First-principles data

1. hexagonal CaNi5 (P6/mmm, hexagonal): r²SCAN B0 139 GPa